DFT results

Task: estimate the r2SCAN result for the calcium nickel gallium silicide CaNiGaSi (R3m).
Answer: 450 nm reflectance 37 %, 550 nm reflectance 46 %, 633 nm reflectance 47 % and 650 nm reflectance 48 %

Q: What does r2SCAN give for RhCuZnIn (F-43m)?
A: The 450 nm reflectance is 29 %, the 550 nm reflectance is 50 %, the 633 nm reflectance is 55 % and the 650 nm reflectance is 57 %.

Task: estimate the r2SCAN result for Sc4Mg3In (R-3m).
Answer: 450 nm reflectance 52 %, 550 nm reflectance 54 %, 633 nm reflectance 56 % and 650 nm reflectance 56 %

Q: What does r2SCAN give for ordered Hf0.5Zr0.5AgGe2 (P4mm)?
A: The 450 nm reflectance is 54 %, the 550 nm reflectance is 59 %, the 633 nm reflectance is 61 % and the 650 nm reflectance is 60 %.

Q: What does r2SCAN give for the palladium copper boride Pd4Cu2B (C2/m)?
A: The 450 nm reflectance is 50 %, the 550 nm reflectance is 57 %, the 633 nm reflectance is 62 % and the 650 nm reflectance is 63 %.

Task: estimate the r2SCAN result for the barium scandium tin oxide Ba2ScSnO6 (Fm-3m).
Answer: 450 nm reflectance 9 %, 550 nm reflectance 6 %, 633 nm reflectance 3 % and 650 nm reflectance 3 %

Task: estimate the r2SCAN result for CaYRh4 (F-43m).
Answer: 450 nm reflectance 55 %, 550 nm reflectance 64 %, 633 nm reflectance 73 % and 650 nm reflectance 74 %

Q: What does r2SCAN give for intermetallic CaIr2Al10 (Cmcm)?
A: The 450 nm reflectance is 63 %, the 550 nm reflectance is 61 %, the 633 nm reflectance is 60 % and the 650 nm reflectance is 60 %.

Task: estimate the r2SCAN result for intermetallic La2NiGa4Sn2 (I4/mmm).
Answer: 450 nm reflectance 57 %, 550 nm reflectance 60 %, 633 nm reflectance 64 % and 650 nm reflectance 65 %

Q: What does r2SCAN give for Zr4Ni2In5 (P2/m)?
A: The 450 nm reflectance is 50 %, the 550 nm reflectance is 52 %, the 633 nm reflectance is 53 % and the 650 nm reflectance is 54 %.

Task: estimate the r2SCAN result for intermetallic BaZnIn2Sn (Imm2).
Answer: 450 nm reflectance 61 %, 550 nm reflectance 58 %, 633 nm reflectance 58 % and 650 nm reflectance 58 %

Q: What does r2SCAN give for the scandium hafnium titanium nitride Sc3Hf3TiN8 (R-3m)?
A: The 450 nm reflectance is 36 %, the 550 nm reflectance is 25 %, the 633 nm reflectance is 18 % and the 650 nm reflectance is 17 %.

Q: What does r2SCAN give for the magnesium nickel phosphide MgNi2P (Cmcm)?
A: The 450 nm reflectance is 39 %, the 550 nm reflectance is 51 %, the 633 nm reflectance is 52 % and the 650 nm reflectance is 52 %.

Q: What does r2SCAN give for intermetallic VFe2Co (P4/mmm)?
A: The 450 nm reflectance is 55 %, the 550 nm reflectance is 53 %, the 633 nm reflectance is 52 % and the 650 nm reflectance is 52 %.

Q: What does r²SCAN+rVV10 give for ordered PtTe0.5Se0.5 (R3m)?
A: The 450 nm reflectance is 58 %, the 550 nm reflectance is 61 %, the 633 nm reflectance is 54 % and the 650 nm reflectance is 52 %.

Task: estimate the r2SCAN result for Sc3Rh5Pd2P2 (I4/mmm).
Answer: 450 nm reflectance 51 %, 550 nm reflectance 56 %, 633 nm reflectance 56 % and 650 nm reflectance 55 %

Q: What does r2SCAN give for ZnIn5S8 (F-43m)?
A: The 450 nm reflectance is 22 %, the 550 nm reflectance is 17 %, the 633 nm reflectance is 15 % and the 650 nm reflectance is 14 %.

Task: estimate the r2SCAN result for Ca3Pd2Ge3 (Cmcm).
Answer: 450 nm reflectance 48 %, 550 nm reflectance 42 %, 633 nm reflectance 44 % and 650 nm reflectance 43 %

Task: estimate the r2SCAN result for NiAs-type FeN.
Answer: 450 nm reflectance 51 %, 550 nm reflectance 55 %, 633 nm reflectance 60 % and 650 nm reflectance 61 %

Q: What does r2SCAN give for the calcium rhodium platinum boride Ca2Rh4PtB4 (Fmmm)?
A: The 450 nm reflectance is 42 %, the 550 nm reflectance is 52 %, the 633 nm reflectance is 59 % and the 650 nm reflectance is 60 %.

Q: What does r2SCAN give for Y2NiSi (Amm2)?
A: The 450 nm reflectance is 43 %, the 550 nm reflectance is 56 %, the 633 nm reflectance is 54 % and the 650 nm reflectance is 54 %.

Q: What does r2SCAN give for intermetallic Ni2RhPd (I4/mmm)?
A: The 450 nm reflectance is 68 %, the 550 nm reflectance is 72 %, the 633 nm reflectance is 74 % and the 650 nm reflectance is 74 %.

Task: estimate the r2SCAN result for the lanthanum iron cobalt boride LaFeCoB2 (I-4m2).
Answer: 450 nm reflectance 37 %, 550 nm reflectance 42 %, 633 nm reflectance 48 % and 650 nm reflectance 49 %

Q: What does r2SCAN give for intermetallic Hf2Pd4ZnAl (P-3m1)?
A: The 450 nm reflectance is 43 %, the 550 nm reflectance is 33 %, the 633 nm reflectance is 42 % and the 650 nm reflectance is 46 %.

Task: estimate the r²SCAN+rVV10 result for La4IrTeS2 (P2/m).
Answer: 450 nm reflectance 32 %, 550 nm reflectance 28 %, 633 nm reflectance 22 % and 650 nm reflectance 22 %

Task: estimate the r2SCAN result for La5Cu4P4O4Cl2 (I4/mmm).
Answer: 450 nm reflectance 37 %, 550 nm reflectance 36 %, 633 nm reflectance 28 % and 650 nm reflectance 28 %

Task: estimate the r2SCAN result for intermetallic Ho5Mg24 (I-43m).
Answer: 450 nm reflectance 70 %, 550 nm reflectance 70 %, 633 nm reflectance 75 % and 650 nm reflectance 75 %

Q: What does r2SCAN give for intermetallic Sr2Pd4AgSn3 (P-4m2)?
A: The 450 nm reflectance is 45 %, the 550 nm reflectance is 57 %, the 633 nm reflectance is 67 % and the 650 nm reflectance is 68 %.

Q: What does r2SCAN give for the strontium magnesium palladium phosphide Sr2MgPd4P3 (P-4m2)?
A: The 450 nm reflectance is 28 %, the 550 nm reflectance is 51 %, the 633 nm reflectance is 52 % and the 650 nm reflectance is 51 %.

Task: estimate the r2SCAN result for intermetallic BaAg5Al7 (Imm2).
Answer: 450 nm reflectance 66 %, 550 nm reflectance 66 %, 633 nm reflectance 65 % and 650 nm reflectance 65 %

Q: What does r2SCAN give for L12 YPd3 (Pm-3m)?
A: The 450 nm reflectance is 60 %, the 550 nm reflectance is 49 %, the 633 nm reflectance is 43 % and the 650 nm reflectance is 41 %.

Q: What does r2SCAN give for intermetallic Zr3Zn2Al (P4/mmm)?
A: The 450 nm reflectance is 51 %, the 550 nm reflectance is 51 %, the 633 nm reflectance is 53 % and the 650 nm reflectance is 53 %.